Simulation summary

formula	system	functional	remark	result
indium zinc oxide (amorphous, 2 In per 1 Zn)	O atom (bonded to 3 In and 1 Zn; 3.19 Å from the defect) at interstitial H (charge -1; as a hydroxyl; nearest metals Zn at 2.1 Å, Zn at 2.4 Å, In at 2.7 Å, In at 2.8 Å and In at 2.9 Å)	LAK on r2SCAN geometries	such values missed their lab check; a learned potential made the glass; it may ionize in a larger cell; metals trap two of the electrons, and in HSE06 such forms are almost never as stable as charge +1	¹⁷O C_Q -2.25 MHz
indium zinc oxide (amorphous, 1 In per 1 Zn)	O atom (of a hydroxyl; neighbours Zn at 1.99 Å (which has 4 O), Zn at 2.02 Å (5 O), Zn at 2.08 Å (4 O); H at 0.985 Å; 0.99 Å from the defect) at interstitial H (charge -1; as a hydroxyl; nearest metals In at 2.2 Å, Zn at 2.3 Å, Zn at 2.3 Å, Zn at 2.5 Å and Zn at 2.8 Å)	LAK on r2SCAN geometries	such values missed their lab check; a learned potential made the glass; it may ionize in a larger cell; metals trap two of the electrons, and in HSE06 such forms are almost never as stable as charge +1	¹⁷O C_Q -5.53 MHz; quadrupolar asymmetry 0.26
amorphous In-Ga-Zn oxide (In:Ga:Zn = 3:2:1)	O atom (bonded to 2 In, 1 Ga and 1 Zn; 2.65 Å from the defect) at interstitial H (charge -1; as H on metal; nearest metals In at 1.9 Å, In at 2.2 Å, In at 2.7 Å, In at 2.8 Å and Ga at 2.9 Å)	HSE06 on r2SCAN geometries	such values missed their lab check; a learned potential made the glass; usually not the lowest form at this charge; the sign means little, as η is near 1	¹⁷O C_Q -1.44 MHz
indium zinc oxide (amorphous, 5 In per 1 Zn)	O atom (neighbours In at 2.08 Å (which has 4 O), In at 2.10 Å (5 O), In at 2.17 Å (6 O); 2.49 Å from the defect) at interstitial H (charge -1; as H on metal; nearest metals In at 1.8 Å, In at 1.9 Å, In at 2.1 Å, Zn at 3.1 Å and In at 3.4 Å)	HSE06 on r2SCAN geometries	such values missed their lab check; a learned potential made the glass; the structure isn't a minimum in HSE06; usually not the lowest form at this charge	¹⁷O C_Q 5.68 MHz; quadrupolar asymmetry 0.39
gallium zinc oxide (amorphous, 2 Ga per 1 Zn)	O atom (bonded to 2 Ga and 1 Zn at 1.82 to 1.95 Å), melt-quench model no. 3, without defects	HSE06 on r2SCAN geometries	such values missed their lab check; a learned potential made the glass	¹⁷O C_Q 5.08 MHz
gallium zinc oxide (amorphous, 1 Ga per 2 Zn)	O atom (bonded to 1 Ga and 3 Zn; 3.50 Å from the defect) at an O vacancy holding two H (charge +2; as one H on metal and a hydroxyl; the missing O was bonded to 1 Ga and 3 Zn; nearest metals Ga at 1.7 Å, Zn at 2.3 Å, Zn at 2.8 Å, Zn at 3.0 Å and Zn at 3.4 Å)	r²SCAN	such values missed their lab check; a learned potential made the glass	¹⁷O C_Q -1.70 MHz; quadrupolar asymmetry 0.69
amorphous Ga-Zn oxide (Ga:Zn = 1:1)	O atom (bonded to 1 Ga and 2 Zn at 1.81 to 1.90 Å), defect-free, quenched sample 3	r²SCAN	such values missed their lab check; a learned potential made the glass	¹⁷O C_Q 5.25 MHz; quadrupolar asymmetry 0.55
In-Ga-Zn oxide (amorphous, 1:3:6 metal atomic ratio)	O atom (bonded to 1 Ga and 3 Zn at 1.92 to 2.09 Å), melt-quench model no. 7, without defects	r²SCAN	such values missed their lab check; a learned potential made the glass	¹⁷O C_Q 2.37 MHz; quadrupolar asymmetry 0.21
amorphous In-Ga oxide (In:Ga = 1:5)	O atom (bonded to 2 In and 2 Ga at 1.95 to 2.25 Å), defect-free, quenched sample 4	r²SCAN	such values missed their lab check; a learned potential made the glass	¹⁷O C_Q 2.58 MHz; quadrupolar asymmetry 0.44
indium gallium oxide (amorphous, 2 In per 1 Ga)	O atom (bonded to 2 In and 1 Ga; 2.45 Å from the defect) (the higher in coupling of 2 such) at interstitial H (charge -1; as H on metal; nearest metals Ga at 1.6 Å, In at 2.1 Å, Ga at 3.0 Å, Ga at 3.1 Å and Ga at 3.4 Å)	LAK on r2SCAN geometries	such values missed their lab check; a learned potential made the glass; usually not the lowest form at this charge	¹⁷O C_Q 5.10 MHz
Ga2O3 in the amorphous phase	O atom (bonded to 3 Ga; 2.75 Å from the defect) at interstitial H (charge +1; as a hydroxyl; nearest metals Ga at 2.4 Å, Ga at 2.4 Å, Ga at 2.5 Å, Ga at 2.5 Å and Ga at 2.6 Å)	HSE06 on r2SCAN geometries	such values missed their lab check; a learned potential made the glass	¹⁷O C_Q 5.51 MHz
In-Ga-Zn oxide (amorphous, 5:1:3 metal atomic ratio)	O atom (bonded to 4 In; 2.89 Å from the defect) at an O vacancy (charge 0; the missing O was bonded to 2 In and 2 Zn; nearest metals Zn at 1.6 Å, Zn at 1.7 Å, In at 2.0 Å, In at 2.3 Å and Ga at 3.3 Å)	LAK on r2SCAN geometries	such values missed their lab check; a learned potential made the glass; the structure isn't a minimum in HSE06	¹⁷O C_Q 2.96 MHz
In2O3 in the amorphous phase	O atom (bonded to 4 In; 2.91 Å from the defect) at interstitial H (charge -1; as H on metal; nearest metals In at 1.9 Å, In at 2.7 Å, In at 2.9 Å, In at 3.1 Å and In at 3.2 Å)	r²SCAN	such values missed their lab check; a learned potential made the glass; usually not the lowest form at this charge	¹⁷O C_Q 2.36 MHz; quadrupolar asymmetry 0.42
amorphous In-Ga oxide (In:Ga = 1:1)	O atom (neighbours Ga at 1.96 Å (which has 5 O), In at 2.11 Å (6 O), In at 2.19 Å (6 O), In at 2.27 Å (5 O); 2.09 Å from the defect) at an O vacancy (charge 0; the missing O was bonded to 2 In and 2 Ga; nearest metals Ga at 1.3 Å, In at 1.9 Å, In at 2.2 Å, Ga at 2.6 Å and Ga at 3.6 Å)	r²SCAN	such values missed their lab check; a learned potential made the glass; the sign means little, as η is near 1	¹⁷O C_Q -3.08 MHz; quadrupolar asymmetry 0.90
indium gallium oxide (amorphous, 1 In per 2 Ga)	O atom (bonded to 3 In and 1 Ga at 1.89 to 2.36 Å), melt-quench model no. 4, without defects	r²SCAN	such values missed their lab check; a learned potential made the glass; the sign means little, as η is near 1	¹⁷O C_Q -2.94 MHz; quadrupolar asymmetry 0.99
In-Ga-Zn oxide (amorphous, 2:1:3 metal atomic ratio)	O atom (bonded to 2 In and 2 Zn; 2.68 Å from the defect) at an O vacancy (charge 0; the missing O was bonded to 2 In and 2 Zn; nearest metals In at 1.6 Å, Zn at 1.8 Å, In at 2.3 Å, Zn at 2.5 Å and Zn at 3.4 Å)	LAK on r2SCAN geometries	such values missed their lab check; a learned potential made the glass	¹⁷O C_Q -1.23 MHz
gallium zinc oxide (amorphous, 5 Ga per 1 Zn)	O atom (bonded to 3 Ga; 3.35 Å from the defect) at an O vacancy holding two H (charge +2; as one H on metal and a hydroxyl; the missing O was bonded to 2 Ga and 1 Zn; nearest metals Ga at 1.8 Å, Ga at 2.1 Å, Zn at 2.5 Å, Ga at 2.9 Å and Ga at 3.1 Å)	LAK on r2SCAN geometries	such values missed their lab check; a learned potential made the glass	¹⁷O C_Q 4.21 MHz
amorphous In-Ga-Zn oxide (In:Ga:Zn = 1:2:1)	O atom (bonded to 2 Ga and 1 Zn; 2.82 Å from the defect) at an O vacancy holding two H (charge 0; as two H on metals; the missing O was bonded to 1 In, 1 Ga and 1 Zn; nearest metals Zn at 1.8 Å, Ga at 2.1 Å, In at 2.6 Å, Ga at 3.1 Å and Ga at 3.2 Å)	HSE06 on r2SCAN geometries	such values missed their lab check; a learned potential made the glass	¹⁷O C_Q 5.40 MHz
In-Ga-Zn oxide (amorphous, 3:1:1 metal atomic ratio)	O atom (bonded to 4 In; 3.20 Å from the defect) at an O vacancy holding one H (charge +1; as H on metal; the missing O was bonded to 2 In and 1 Ga; nearest metals Ga at 1.8 Å, In at 2.1 Å, In at 2.6 Å, In at 3.2 Å and In at 3.7 Å)	r²SCAN	such values missed their lab check; a learned potential made the glass	¹⁷O C_Q -1.72 MHz; quadrupolar asymmetry 0.61
indium zinc oxide (amorphous, 1 In per 5 Zn)	O atom (bonded to 4 Zn; 2.74 Å from the defect) at two interstitial H from a split H2 (charge 0; as one H on metal and a hydroxyl; the metals nearest to either H are Zn at 1.7 Å, Zn at 1.7 Å, Zn at 2.3 Å, Zn at 2.4 Å and Zn at 2.6 Å)	LAK on r2SCAN geometries	such values missed their lab check; a learned potential made the glass	¹⁷O C_Q 2.14 MHz
In-Ga-Zn oxide (amorphous, 10:1:1 metal atomic ratio)	O atom (of a hydroxyl; neighbours In at 2.23 Å (which has 6 O), In at 2.26 Å (6 O), In at 2.48 Å (6 O); H at 0.977 Å; 0.98 Å from the defect) at interstitial H (charge -1; as a hydroxyl; nearest metals In at 2.4 Å, In at 2.7 Å, In at 2.8 Å, Ga at 2.9 Å and In at 3.4 Å)	HSE06 on r2SCAN geometries	such values missed their lab check; a learned potential made the glass; the structure isn't a minimum in HSE06; it may ionize in a larger cell; metals trap two of the electrons, and in HSE06 such forms are almost never as stable as charge +1; includes a lasting rearrangement of the glass	¹⁷O C_Q -4.91 MHz; quadrupolar asymmetry 0.75
In-Ga-Zn oxide (amorphous, 2:1:2 metal atomic ratio)	O atom (bonded to 2 In and 1 Ga at 1.87 to 2.09 Å), melt-quench model no. 7, without defects	r²SCAN	such values missed their lab check; a learned potential made the glass	¹⁷O C_Q 5.06 MHz; quadrupolar asymmetry 0.17
amorphous InGaZnO4 (cooled at 3 K/ps)	O atom (bonded to 1 In, 1 Ga and 2 Zn; 3.24 Å from the defect) at an O vacancy (charge +2; the missing O was bonded to 2 In and 1 Ga; nearest metals Ga at 2.3 Å, In at 2.5 Å, Zn at 2.6 Å, In at 2.9 Å and Zn at 3.2 Å)	LAK on r2SCAN geometries	such values missed their lab check; a learned potential made the glass; includes a lasting rearrangement of the glass	¹⁷O C_Q -2.76 MHz
In-Ga-Zn oxide (amorphous, 2:3:1 metal atomic ratio)	O atom (bonded to 1 In and 2 Ga; 3.38 Å from the defect) at interstitial H (charge +1; as a hydroxyl; nearest metals Zn at 2.3 Å, Zn at 2.4 Å, Ga at 2.4 Å, Ga at 2.5 Å and In at 3.0 Å)	LAK on r2SCAN geometries	such values missed their lab check; a learned potential made the glass	¹⁷O C_Q 3.21 MHz